formula  case  method  remark  result
O* on Rh(111) with 9.9 pre-adsorbed CO* per nm²  A = 1.01 nm²  rev-vdW-DF2  -  nearest surface Rh distance from adsorbate O 2.00 Å
anatase (TiO2)  Ti-site Re (ReTi), Δμi = 0 for all elements, relative to the elemental phases  HSE06  a hybrid suits this metal reservoir poorly; not checked against measurements  formation energy with the Fermi level at midgap 3.38 eV; defect charge state q (EF at midgap) 3 e; formation energy in the +3 charge state with the Fermi level at the valence band maximum -2.15 eV; formation energy in the +2 charge state with the Fermi level at the valence band maximum 0.21 eV; formation energy in the +1 charge state with the Fermi level at the valence band maximum 2.99 eV; formation energy in the 0 charge state with the Fermi level at the valence band maximum 6.11 eV
low-density a-InGaZnO4 (ρ = 5.24 g/cm³)  Zn atom (bonded to 4 O; 2.11 Å from the defect) at an O vacancy holding one H (charge +1; as H on metal; the missing O was bonded to 1 Ga and 2 Zn; nearest metals Ga at 1.9 Å, Zn at 2.1 Å, Zn at 2.2 Å, Zn at 3.0 Å and Ga at 3.0 Å)  HSE06 on r2SCAN geometries  such values missed their lab check; a learned potential made the glass; includes a lasting rearrangement of the glass  ⁶⁷Zn quadrupole coupling constant (C_Q) -21.6 MHz
NF3 adsorbed on bare CoSi2(111), ending in a Si-Co-Si trilayer  coverage 0.91 per nm², intact  r2SCAN+rVV10  at best metastable, as a reacted form is lower in r2SCAN+rVV10  shortest nonbonded N···Si distance between adsorbate N and surface Si 3.62 Å; largest change in fluorine-nitrogen bond length on adsorption 0.001 Å
substitutional N_O in a TiN(111)/o-Hf0.5Zr0.5O2/TiN(111) stack  interface #2, 1.4 Å from the electrode's outermost atomic layer, first shell of 2 Hf and 3 Ti, 6.3×10¹³/cm²  r2SCAN  one site in one model  number of electrons transferred from the defect to the electrode (Bader) -0.20; shortest bond distance from the N atom, to a neighboring Ti 2.08 Å; charge state of the N atom by Bader charge partitioning -1.84 e
reaction Ru(dmpd)2* → Ru(CH3C(CH)CHC(CH2)CH3)(dmpd)* + H* on Ru(0001) precovered with 3.8 NH per nm²  1.59 nm² cell, dmpd: 2,4-dimethylpentadienyl  RPBE//rev-vdW-DF2  the barrier may be too low, as DFT didn't follow the whole path; any barrier to entering the layer is left out  ETS − E(gas-phase reactant) 2.67 eV
OH/NH-covered β-Si3N4(0001), with 6.0 OH nm⁻² and 6.0 NH nm⁻²  reaction O-H* + Mo(C6H6)2 → O-Mo(C6H6)(C6H6·H)*, supercell area of 1.50 nm²  r2SCAN+rVV10  the slab has a lower form  H-C distance of the bond formed in the reaction, in the product geometry 1.09 Å; Mo-O distance of the bond formed in the reaction, in the product geometry 2.24 Å
an isolated pair of neutral Tc and Cs atoms  lowest electronic state found, the interaction energy over the bare nuclei's repulsion  scalar-relativistic r2SCAN  not checked against measurements  screening function at r = 0.8 Å 0.0154; screening function at r = 0.9 Å 0.0111; screening function at r = 1 Å 0.00801
HBr* + O* → OH* + Br* on an Si-terminated Mo3Si(110) slab  -  rev-vdW-DF2  this method missed its lab check; no saddle was found on the path; the top lies below the separated reactants or products  barrier along the proposed path, relative to the separately adsorbed reactants -0.08 eV
aluminum nitride (AlN)  Al-site Be (BeAl), [defect] = 1×10²⁰ cm⁻³, q = -1, ignoring scattering from mobile carriers  r2SCAN + T-matrix and Boltzmann transport  this method missed its lab check on dopants that give free carriers; the defect's scattering is probably a little low  avg. phonon-defect relaxation rate 1/τ_def (f = 2 THz) 0.089 ns⁻¹; avg. phonon-defect relaxation rate 1/τ_def (f = 3 THz) 0.48 ns⁻¹; avg. phonon-defect relaxation rate 1/τ_def (f = 4 THz) 1.6 ns⁻¹; avg. phonon-defect relaxation rate 1/τ_def (f = 6 THz) 8.3 ns⁻¹; avg. phonon-defect relaxation rate 1/τ_def (f = 8 THz) 47 ns⁻¹; avg. phonon-defect relaxation rate 1/τ_def (f = 12 THz) 97 ns⁻¹
amorphous Al2O3 with 7.2 OH groups/nm²  Nb atom (bonded to 5 Cl, and to O of the surface) of intact adsorbed NbCl5, adsorbate coverage of 0.90 per nm²  r2SCAN ΔSCF on r2SCAN+rVV10 geometries  its lab check passed, but had no case like this; one small patch, and a learned potential made the glass; the surface is metastable, as it has a lower form; its calibration, in a metal, may not carry over; less sure, as electrons probably drifted into a level that the hole pulls down; less sure for a transition metal in a compound  binding energy Eb of the niobium 3d5/2 level with respect to the vacuum level of the surface without adsorbates (calibrated to one measured line) 213.06 eV
CH2OH adsorbed on Al-terminated θ-CuAl2(001)  -  rev-vdW-DF2  this method missed its lab check  formation energy relative to CH4(g), H2O(g) and H2(g) 0.78 eV